DFT results

| Compound | Space group | System | Functional | Formation energy [eV per atom] |
|---|---|---|---|---|
| tetragonal SmCu2Ge2 | I4/mmm, tetragonal | - | r2SCAN | -0.6 |
| Fe3Ga2Ge4 | Cmcm | - | r2SCAN | 0.1 |
| orthorhombic Gd2GaSn | Amm2, orthorhombic | - | r2SCAN | -0.8 |
| orthorhombic Ba2Ni3N2 | Aea2, orthorhombic | NSP calculation | r2SCAN | -0.5 |